Task: estimate the DFT (PBEsol) result for orthorhombic SnGe2SiO8 [Cmmm].
Answer: shear sound speed (polycrystalline) 4.654 km/s and elastic-constant Debye temperature TD 723.0 K

Q: What does DFT (PBEsol) give for monoclinic CdHgZnSe3 [Cm]?
A: The shear sound speed (polycrystalline) is 1.649 km/s and the elastic-constant Debye temperature TD is 185.6 K.

Q: What does GFN1-xTB (tight binding) give for monoclinic Al4NP3 [Cm]?
A: The shear sound speed (polycrystalline) is 3.959 km/s and the elastic-constant Debye temperature TD is 491.0 K.

Task: estimate the DFT (PBEsol) result for rhombohedral Al7P2As3Sb2 [R3m].
Answer: shear sound speed (polycrystalline) 3.212 km/s and elastic-constant Debye temperature TD 369.9 K

Q: What does DFT (PBEsol) give for orthorhombic TaNb2W3 [Amm2]?
A: The shear sound speed (polycrystalline) is 2.437 km/s and the elastic-constant Debye temperature TD is 320.2 K.

Task: estimate the r2SCAN meta-GGA result for zincblende magnesium monosulfide.
Answer: shear sound speed (polycrystalline) 3.228 km/s and elastic-constant Debye temperature TD 381.8 K

Task: estimate the DFT (PBEsol) result for orthorhombic CsNa2P [Pmmn].
Answer: shear sound speed (polycrystalline) 1.723 km/s and elastic-constant Debye temperature TD 181.9 K

Q: What does HSE06 hybrid DFT give for orthorhombic TiRhNiCu [Pmmm]?
A: The shear sound speed (polycrystalline) is 3.247 km/s and the elastic-constant Debye temperature TD is 464.0 K.

Q: What does PET-OMAD-S (machine-learned potential) give for monoclinic Cd3InGa2P3Se3 [Cm]?
A: The shear sound speed (polycrystalline) is 2.261 km/s and the elastic-constant Debye temperature TD is 258.9 K.

Q: What does DFT-LDA give for tetragonal Ca2MoSeO8 [I-4]?
A: The shear sound speed (polycrystalline) is 3.216 km/s and the elastic-constant Debye temperature TD is 467.7 K.

Q: What does SevenNet-0 (machine-learned potential) give for tetragonal Pd2Ni4Zn5Cd [I4/mmm]?
A: The shear sound speed (polycrystalline) is 1.681 km/s and the elastic-constant Debye temperature TD is 238.2 K.

Q: What does DFT (PBEsol) give for monoclinic GaAl3N3P [Cm]?
A: The shear sound speed (polycrystalline) is 4.522 km/s and the elastic-constant Debye temperature TD is 640.3 K.

Q: What does DFT (PBEsol) give for tetragonal CoNiAg4 [P4/mmm]?
A: The shear sound speed (polycrystalline) is 2.119 km/s and the elastic-constant Debye temperature TD is 290.4 K.

Q: What does DFT-LDA give for cubic Ni4AlGe3 [Im-3m]?
A: The shear sound speed (polycrystalline) is 2.021 km/s and the elastic-constant Debye temperature TD is 298.1 K.

Q: What does MACE-MPA-0 (machine-learned potential) give for NiPt5Cu4Ga2 [C2/m]?
A: The shear sound speed (polycrystalline) is 2.102 km/s and the elastic-constant Debye temperature TD is 293.2 K.

Q: What does r2SCAN meta-GGA give for Zn6S2Te3Se [Cm]?
A: The shear sound speed (polycrystalline) is 2.326 km/s and the elastic-constant Debye temperature TD is 266.2 K.